First-principles data

- YbPdCu4 (F-43m), Y substituting for Yb, 1 in 4: MACE-MPA-0 (machine-learned potential) substitutional energy 0.0 eV
- silicon(IV) oxide (SiO2) (I-42d), bismuth incorporated on the silicon sublattice (BiSi), 1 in 16: DFT-LDA total magnetization of the cell 1 μ_B, maximum site-projected spin moment 0.134 μ_B
- Ag4Cd2SiGeS4Se4 (Amm2): PBEsol+D3 (remark: doubtful: it includes the strain energy of another functional's geometry) alloy formation enthalpy from the Fmm2 parent compounds Ag2CdSiS2Se2 and Ag2CdGeS2Se2 0.614 meV atom⁻¹
- CoMnZn2 (P4mm), lithium incorporated on the zinc sublattice (LiZn) (next to 4 Co and 8 Zn), 1 in 16: SOGGA (remark: doubtful: it includes the strain energy of another functional's geometry) substitutional energy 0.4 eV
- LaAuS2 (Pmma), (001) surface, 11.5 Å film: DFT (r2SCAN) surface energy γ 0.3 J m-2
- CoFeNi2 (P-3m1): DFT (PBEsol) electronic DOS in a window of about ±0.2 eV centered on the Fermi energy 1.053 states/eV per atom, average Fermi velocity 2.918 10⁵ m/s, electron spin polarization in an energy window around E_F -61.24 %, maximum site-projected spin moment 2.434 μ_B
- TaPt2S2Se4 (P3m1), neutral Se vacancy (site 1 of 4), 36-atom cell: r2SCAN+D3(BJ) average outward breathing displacement of the defect's nearest neighbours 0.019 angstrom, maximum host-atom displacement 0.073 angstrom
- AgAsCuO4 (I-4), lead incorporated on the silver sublattice (PbAg), 1 in 4: DFT (r2SCAN) substitutional energy -1.4 eV
- InS3Sc (P21/m), 2D sheet, 1 layer: rVV10 ionization potential (IP) 6.6 eV
- La2Sb (P4/nmm), neutral lanthanum vacancy (VLa) (5-fold site), 24-atom cell, La-rich: DFT (PBEsol) ΔE_f 2.6 eV
- Cl4GeMn (C2/m), neutral copper interstitial (Cu(i)), 36-atom cell: r2SCAN+rVV10 maximum host-atom displacement 0.441 angstrom
- Co2TiV13 (Cm), close pair: hybrid DFT (HSE06) (remark: doubtful: it includes the strain energy of another functional's geometry) E(pair) − E(isolated defects) -0.775 eV
- BiIn2Ni4Sn5 (P-42m): PET-OMat-S (machine-learned potential) average volume per atom 21 Å3/atom
- K2VBr6 (C2/m), (001) surface, 5.9 Å film: DFT (r2SCAN) net magnetic moment μ 0.1 μB per atom
- BCo2Fe (Pnma), (010) surface plane, 6.5 Å film: DFT (r2SCAN) net magnetic moment μ 1.5 μB per atom
- yttrium tetraboride (YB4) (P4/mbm), (101) surface plane, 6.9 Å film: hybrid DFT (HSE06) (remark: doubtful: it includes the strain energy of another functional's geometry) surface energy γ 2.4 J m-2
- ordered Hf0.5Ti0.5NiSi0.25Ge0.75 (Cm): DFT (PBEsol) average volume per atom 15 Å3/atom
- Ca5Se6Sr (C2/m), chlorine incorporated on the selenium sublattice (ClSe) (site 1 of 2), 1 in 18: r2SCAN+rVV10 (remark: doubtful) substitutional energy 0.5 eV
- beta-plumbic oxide, hydrogen incorporated on the oxygen sublattice (HO), 1 in 16: DFT (r2SCAN) substitutional energy 2.2 eV
- CrTa7 (R-3m), neutral boron interstitial (B(i)), 32-atom cell, Cr-rich: hybrid DFT (HSE06) (remark: doubtful: it includes the strain energy of another functional's geometry) ΔE_f -0.8 eV
- AlCuF6 (R-3), (11-20) surface plane, 4.8 Å film: vdW-DF2 electron affinity 9.6 eV
- Cs2NiPo2 (Immm): DFT (r2SCAN) electron effective mass m* 0.66 m0
- AuCa6Pt5 (Immm): DFT (r2SCAN) unit cell dimension a 4.934 angstrom, cell parameter along the b axis 6.978 angstrom, cell parameter along the c axis 14.81 angstrom
- GeNi3 (I4/mmm), (100) surface plane, 9.0 Å film: DFT (r2SCAN) surface energy γ 2.0 J m-2
- NbPdCu4 (F-43m): TASK electronic DOS in a window of about ±0.4 eV centered on the Fermi energy 0.487 states/eV per atom
- CaSeTeY (R3m): r2SCAN+rVV10 electronic DOS in a window of about ±0.2 eV centered on the Fermi energy 0.399 states/eV per atom, average Fermi velocity 5.707 10⁵ m/s
- FePt2W (P4/mmm), (110) surface plane, 3.8 Å film: r2SCAN+rVV10 net magnetic moment μ 0.9 μB per atom
- ordered ZnSe0.75Te0.25 (Pmm2), bromine incorporated on the tellurium sublattice (BrTe), 1 in 4: r2SCAN+D4 substitutional energy 0.6 eV
- Cs2KInCl6 (Fm-3m): hybrid DFT (HSE06) calculated largest gap near E_F 5.051 eV, calculated HOMO-LUMO energy gap ΔE_HL 5.051 eV
- Ru4Rh (P-3m1): DFT (r2SCAN) electronic DOS in a window of about ±0.2 eV centered on the Fermi energy 0.871 states/eV per atom
- PdZn3 (C2/m), neutral Pd vacancy, 32-atom cell: DFT (r2SCAN) electronic DOS in a window of about ±0.4 eV centered on the Fermi energy 0.283 states/eV per atom
- AuRbSe3U (Cmcm), (110) surface plane, 11.9 Å film: DFT-LDA (remark: doubtful: it includes the strain energy of another functional's geometry) surface energy γ 0.6 J m-2